DFT results

With GW (G₀W₀@HSE06), we obtain for NaMo3Se3 (sodium molybdenum selenide) in P63/m (start: HSE06) a calculated band gap of 0.40 eV.

With r²SCAN, we obtain for Mo4Si (molybdenum silicide) in R-3c a density of 9.21 g/cm³, an energy above competing phases of 49 meV/atom, a cohesive energy of 5.65 eV/atom and a states at Fermi level of 0.60 per eV per atom.

With r²SCAN, we obtain for a (100) slab of Fe2GeO5 in P-1 a surface energy of 0.94 J/m2.

With r²SCAN, we obtain for PbSe3 (lead selenide) in P-421m a volume of 26.1 Å³/atom.